First-principles data

Crystal; Space group; System; Functional; Remark; Cell volume per atom [Å3/atom]
TiNi0.75Cu0.25Si; Pnma; random alloy; DFT (r2SCAN); -; 13
Zn0.629Ge0.371Te; F-43m; random alloy; r2SCAN+rVV10; The cell didn't keep the structure that is given, since its atoms moved up to 1.1 Å from their sites and it was strained by 12%, so its values are those of a distorted form; 29
Ba6RhN2; C2/m; -; r2SCAN+rVV10; -; 37
V0.75Cr0.25; Im-3m; random substitutional alloy; DFT (r2SCAN); -; 13